Calculated properties

Calculations on In₄HgSeTe₂ (P2/m) with HSE06 hybrid DFT (remark: doubtful: differences from other cells or methods may come from unequal k-meshes, smearings or other settings) yield an electronic DOS in a window of about ±0.2 eV centered on the Fermi energy of 0.331 states/eV per atom. Calculations on Ba2ZnAgN (P4/mmm) with optB88-vdW yield an electronic DOS in a window of about ±0.2 eV centered on the Fermi energy of 0.615 states/eV per atom. With r2SCAN meta-GGA, we obtain for MgCu₂In (P4/mmm) an electronic DOS in a window of about ±0.2 eV centered on the Fermi energy of 0.256 states/eV per atom, an average Fermi velocity of 10.77 10⁵ m/s, a directionally averaged bare plasma frequency of 7.865 eV, an intraband plasma energy for polarisation parallel to the basal plane of 7.496 eV, a Drude ħω_p (c-axis component) of 8.556 eV and a bulk resistivity × MFP, directional mean of 10.16 10⁻¹⁶ Ω m². Calculations on InSn (P4/mmm) (-1% uniaxial strain along [100]) with r²SCAN+SOC yield an electronic DOS in a window of about ±0.2 eV centered on the Fermi energy of 0.485 states/eV per atom and an average Fermi velocity of 11.71 10⁵ m/s. Calculations on ZnNi₂Sb (Fm-3m) with DFT-LDA yield an electronic DOS in a window of about ±0.2 eV centered on the Fermi energy of 0.341 states/eV per atom, an average Fermi velocity of 7.073 10⁵ m/s, an isotropic shear modulus μ (Hill approximation) of 32.82 GPa, a VRH Young's modulus of 92.53 GPa, an elastic stiffness constant C11 of 193.1 GPa and an elastic stiffness constant C12 of 159.1 GPa. Calculations on Y₄BiP₂Se (P2/m) with r2SCAN meta-GGA yield an electronic DOS in a window of about ±0.2 eV centered on the Fermi energy of 0.258 states/eV per atom. Calculations on NbW₄Mo (C2/m) with WC yield an electronic DOS in a window of about ±0.2 eV centered on the Fermi energy of 0.409 states/eV per atom. Calculations on MnRuNiAl (F-43m) with r2SCAN meta-GGA yield an electronic DOS in a window of about ±0.2 eV centered on the Fermi energy of 0.396 states/eV per atom, an average Fermi velocity of 1.971 10⁵ m/s, a spin polarization near the Fermi level of 76.23 % and a maximum local spin moment of 3.485 μB.